Calculated properties

Formula & Space group & Method & Enthalpy of formation [eV per atom] \\
\hline
BaPd$_{2}$S$_{4}$ (barium palladium sulfide) & P2$_{1}$/m & r2SCAN & -1.02 \\
intermetallic Ag$_{2}$Al & C2/c & PET-OMAD-S (machine-learned potential) & -0.12 \\